When Pd solute in MoSi2 (molybdenum silicide) (I4/mmm, #139) (rich limits from the elemental reference phases or the onset of spontaneous vacancy formation, neglecting secondary compound phases) is calculated with optB86b-vdW on r2SCAN geometries (remark: not checked against measurements; may not be converged with the cell's size; this route is in doubt), the equilibrium Ea for interstitial diffusion from the ground-state site, Mo-rich is 5.40 eV and the equilibrium Ea for interstitial diffusion from the ground-state site, Si-rich is 6.06 eV.
We ran rev-vdW-DF2 on the band of the antisymmetric Si-C stretch of C bonded to four Si (mixed with the Si-Cl stretch of Cl bonded to Si; the lower in wavenumber of 2 such; one mode per cell) at the reacting site after the step SiH2Cl2(g) → SiH2Cl* + Cl* (at the two atoms of one dimer (bare Si and bare C)) on otherwise H-terminated Si(001)-2×1 (2.4 nm² supercell) (remark: the product may have lower forms) and found that its harmonic frequency is 571 1/cm.
When Pb substituting for La (Pb_La) in cubic La2O3 (Ia-3, #206) (at the 8a Wyckoff position with 6 O nearest neighbours, average distance 2.45 Å) is calculated with DD-RSH-CAM (remark: this method missed its lab check), the most positive stable charge state is 1 e and the q_min (lowest stable charge state) is -3 e.
When the reaction Zn-O + NH3 → Zn-NH2 + H-O of one molecule with one Zn-O bond in amorphous-phase ZnSnO3 (one typical site, d(Zn–O) = 2.1 Å, ∠Zn–O–X = 89°, 107° and 148° to this bond, attacked Zn coordination 6 O, leaving O coordination 3 Zn + 1 Sn) is calculated with r2SCAN on r2SCAN+rVV10 geometries (remark: barely checked against measurements; a learned potential made the glass; other bonds change too; probably about 0.2 eV too low, to judge by coupled cluster on molecules; the search is unsure in glasses with a metal; the energy may include a settling of the glass), the E(TS) − E(free molecule) − E(empty glass) is 1.96 eV.
We ran r2SCAN+rVV10 on a C atom (in C2H5; bonded to 2 H and C, and to Pd of the surface; one of 2 alike) of reacted AlEt3 (split into C2H5Al (on Pd) and 2 × C2H5 (on Pd)) on bare Pd(111) slab (coverage 0.95 × 10¹⁴ cm⁻²) (remark: other products may be lower) and found that its minimum bond distance r_min(C–H) is 1.09 Å, its length of the longest carbon–hydrogen bond is 1.10 Å, its internuclear distance of the carbon-carbon bond is 1.51 Å, its C–Pd bond length to the surface is 2.05 Å and its height relative to the topmost heavy atom of the surface before adsorption is 2.2 Å.
When Bi substituting for Ga (Bi_Ga) in monoclinic Ga2O3 (charge +1, spin 1/2, on the Ga site with 6 O at a mean 2.00 Å, about Cs symmetry, nucleus: Ga with 6 O at 1.93 to 2.09 Å, 5.52 Å from the atom with the most spin, mean of 2 alike) is calculated with hybrid DFT (HSE06), the ⁶⁹Ga quadrupole coupling constant is 11.9 MHz, the electric field gradient asymmetry parameter is 0.12, the Voronoi atomic spin population ρ is 0.001 electrons and the PAW-sphere s spin population of the atom is 0.001 electrons.
When a Ga atom (bonded to 4 O; 2.73 Å from the defect) at interstitial H (charge +1; as a hydroxyl; nearest metals Ga at 2.4 Å, In at 2.6 Å, Ga at 2.7 Å, Ga at 2.7 Å and In at 3.2 Å) in amorphous In-Ga-Zn oxide (In:Ga:Zn = 3:2:1) is calculated with HSE06 on r2SCAN geometries (remark: such values missed their lab check; a learned potential made the glass), the ⁷¹Ga NMR quadrupolar coupling parameter C_Q is -28.2 MHz.
We ran PBEsol on r2SCAN geometries on a neutral vacant Rh site (Va_Rh) in RhSi (rhodium silicide) (Pnma, #62) (rich limits from the elemental reference phases or the onset of spontaneous vacancy formation, neglecting secondary compound phases) (remark: not checked against measurements) and found that its formation energy under Rh-rich conditions is 2.87 eV and its formation energy under Si-rich conditions is 1.10 eV.
We ran DFT (r2SCAN) on Pb-doped In2O3 (Ia-3, 4.8×10²⁰ cm⁻³, 1.56% of In sites substituted) (ordered array of neutral impurities, 6 nearest-neighbor O, pure host's r2SCAN lattice, local symmetry 2, spin-orbit coupling neglected) (remark: not checked against measurements; another form is close in energy, and other methods may prefer it) and found that its εF − εc for rigid undoped-host bands at matched electron concentration is 0.845 eV and its electronic density of states at EF from the undoped band structure, rigidly filled with the same number of conduction electrons is 1.1e+21 per eV per cm³.
When an O atom (bonded to 4 In and 1 Zn; 2.60 Å from the defect) at an O vacancy holding one H (charge -1; as H on metal; the missing O was bonded to 2 In and 2 Zn; nearest metals Zn at 1.7 Å, Zn at 1.9 Å, In at 2.4 Å, Zn at 2.5 Å and Ga at 3.2 Å) in a-InGaZnO (In:Ga:Zn = 3:1:1) is calculated with DFT (r2SCAN) (remark: such values missed their lab check; a learned potential made the glass; it may ionize in a larger cell; metals trap two of the electrons, and in HSE06 such forms are almost never as stable as charge +1; includes a lasting rearrangement of the glass), the nuclear quadrupole coupling constant C_Q of ¹⁷O is -3.19 MHz and the quadrupolar asymmetry parameter ηQ is 0.22.
We ran PBEsol ΔSCF on r2SCAN+rVV10 geometries on a C atom (in C9H24HfN3; bonded to 3 H and N; C-N 1.46 Å; one of 2 alike) of the adsorbed product of the step O-H* + Hf(NEtMe)4 → O-Hf(NEtMe)3* + HNEtMe on bixbyite (Ia-3) In2O3 with a hydroxylated (111) face carrying bridging OH at an areal density of 3.4 nm⁻² (coverage 0.56 × 10¹⁴ cm⁻²) (remark: not checked against measurements; the product may have lower forms) and found that its core-level C 1s binding-energy shift relative to C bonded to 3 H and N in gaseous Hf(NEtMe)4, a mean over 4 such atoms is -0.95 eV.
When Si nitride Si-N bond cleavage by H2PO4⁻ (Si(NH2)2(OH)-N(SiH3)2 cluster, aqueous phase) (with 3 extra explicit water molecules and 1 M etchant, via an associative route) is calculated with r2SCAN-D4/SMD//B3LYP-D4 (remark: this method missed its lab check), the G_rel of the reactant complex (RC) at 25 °C, with the infinitely separated reactants set to zero is -6.4 kJ mol⁻¹, the first transition-state free energy referenced to the reactants at infinite separation (silicon–oxygen bond formation, 25 °C) is 27.1 kJ mol⁻¹, the Gibbs free energy at 25 °C of adduct intermediate Int1 referenced to the infinitely separated reactants is 20.4 kJ mol⁻¹, the Gibbs free energy of the second transition state (H transfer) relative to the separated reactants at 25 °C is 17.4 kJ mol⁻¹, the G(INT2, adduct) − G(separated reactants) at 25 °C is -21.8 kJ mol⁻¹ and the free energy of the H-transfer transition state TS3 relative to the isolated reactants at 25 °C is -1.6 kJ mol⁻¹.
When a Zn atom (bonded to 5 O; 2.56 Å from the defect) at interstitial H (charge -1; as a hydroxyl; nearest metals Ga at 2.5 Å, Zn at 2.5 Å, Zn at 2.6 Å, Ga at 2.7 Å and In at 2.9 Å) in a-InGaZnO (In:Ga:Zn = 1:3:2) is calculated with HSE06 on r2SCAN geometries (remark: such values missed their lab check; a learned potential made the glass; metals trap two of the electrons, and in HSE06 such forms are almost never as stable as charge +1; includes a lasting rearrangement of the glass), the ⁶⁷Zn quadrupole coupling constant (C_Q) is -16.8 MHz.
We ran r2SCAN+rVV10 on a Cl atom (bonded to Mo) of intact adsorbed MoO2Cl2 on clean wz-ZnO(10-10) surface (coverage 0.75 × 10¹⁴ cm⁻²) (remark: partly dissociated, with a bond stretched by over 18%; at best metastable, as a reacted form is lower) and found that its length of the Cl–Mo bond is 2.27 Å and its height relative to the topmost heavy atom of the surface before adsorption is 3.3 Å.
When Pt substituting for Al (Pt_Al) in wurtzite AlN (N↑ − N↓ equivalent to 2 μB at q = +1 and 3 μB at q = 0) is calculated with DFT (r2SCAN) (remark: from an extrapolated curve; such barriers missed their lab check, and real ones can be far lower), the classical electron-capture energy barrier from the crossing of the configuration-coordinate curves, initial charge +1 is 2.46 eV.
We ran rev-vdW-DF2//r2SCAN+rVV10 on the reaction Hf(HCOO)3* + F* + HCOOH(g) → Hf(HCOO)4* + HF(g) at a top Hf atom (originally bonded to 6 F; already out on the surface, 6.3 Å from its lattice site) on surface-fluorinated monoclinic HfO2(-111) (F coverage: 18.3 atoms/nm²) (surface: rebuilt, cell area: 1.31 nm²) (remark: not checked against measurements; includes a rearrangement of the surface; the last uptake includes an O atom's return to its site; the surface has many rebuilt forms, and lower ones may exist; the surface is metastable, as it has a lower form) and found that its ligand-uptake reaction energy is -0.31 eV.
We ran CCSD(T)//ωB97X-D3(BJ) on the gas-phase dissociative electron attachment e⁻ + InCpMe2 → InMe2 + Cp⁻ (remark: not checked against measurements) and found that its thermodynamic threshold energy at 0 K is 0.85 eV.
When adsorbed Al(C2H5)3 on the Al-terminated γ-phase TiAl(110) slab with a preadsorbed Cl coverage of 8.8 nm⁻² (1.37 nm² surface supercell) is calculated with rev-vdW-DF2 (remark: the surface itself rearranges; the layer rearranges into a lower form than its reference; an adsorbed state may be short-lived; the search may have missed a lower arrangement of the layer; may include a further rebuilding of the surface; the layer is metastable), the sum of net atomic Bader charges over the adsorbate is 0.02 e, the change in work function due to adsorption is 0.10 eV and the upper end of the adsorbate's harmonic vibrational spectrum is 2987 1/cm.
We ran r2SCAN on HSE06 geometries on a complex of F substituting for O and C substituting for O (F_O–C_O) in HfO2 (hafnium oxide) (Pca2_1, #29) (charge 0, spin 1/2, on the O site with 3 Hf at a mean 2.10 Å and the O site with 4 Hf at a mean 2.18 Å, about C1 symmetry, nucleus: O with 4 Hf at 2.14 to 2.25 Å, 2.53 Å from the atom with the most spin) (remark: this charge is never the stable one; the electron may be partly the host's own; the sign means little, as η is near 1) and found that its eQV_zz/h at the ¹⁷O nucleus is 1.06 MHz.
We ran HSE06 on r2SCAN+rVV10 geometries on the polar Pca2₁ phase of ZrO2 with 6.25 cat.% Sr and 6.25 cat.% W (stress-free, Zr28Sr2W2O64 SQS supercell, one configuration) (remark: not checked against measurements) and found that its computed bandgap energy (counting any defect levels) is 4.0 eV.
When F interstitial in 2:1:3 (In:Ga:Zn) amorphous In-Ga-Zn oxide (site where it relaxes to a fluoride ion in the -1 charge state, d(F–Zn) = 2.09 Å, d(F–In) = 2.27, 2.37 Å, EF = EC, μ_F = ½E(F2)) is calculated with hybrid DFT (HSE06) (remark: a learned potential made the glass; not checked against measurements; one site in one model), the energy required to form the defect in charge state -1 is -3.20 eV.
We ran r2SCAN+rVV10 on a neutral Sb atom on Si's site in hydrogen-terminated Si(001)-2×1 surface (2.36 nm² surface cell) (remark: its k-points omit Γ, so the gap may be too wide) and found that its slab HOMO w.r.t. the vacuum level, Sb in the second atomic plane is -3.67 eV, its E_LUMO − E_vac of the slab with Sb in atomic layer 2 is -3.57 eV, its highest occupied level of the slab (with Sb in the top atomic layer, without that site's H, relative to vacuum) is -5.05 eV and its lowest unoccupied level of the slab (with Sb in the top atomic layer, without that site's H, relative to vacuum) is -3.68 eV.
When the reaction Rh(EtCp)(chd)* → Rh(EtCp)* + chd* on Rh(211) precovered with 7.9 NH per nm² (1.78 nm² cell, chd: 1,3-cyclohexadiene) is calculated with harmonic transition-state theory on optB88-vdW//rev-vdW-DF2 (remark: the same calculation in rev-vdW-DF2 missed its lab check on clean surfaces' barriers; any barrier to entering the layer is left out; may be too fast, as any rise to the separated fragments isn't counted), the log10 of the unblocked reaction probability per gas-surface encounter at 300 °C (no blocking by the layer) is -3.7.
We ran r2SCAN ΔSCF on r2SCAN+rVV10 geometries on a Cl atom (bonded to W, and to Al of the surface; Cl-W 2.73 Å, Cl-surface Al 2.26 Å; one of 2 alike) of intact adsorbed WCl6 on bare NiAl(110) surface (coverage 1.08 × 10¹⁴ cm⁻²) (remark: its lab check passed, but had no case like this; partly dissociated, with a bond stretched by over 18%; may be in another magnetic state; at best metastable, as a reacted form is lower) and found that its Cl 2p3/2 BE (vs. EF, one-point calibration to experiment) is 198.08 eV.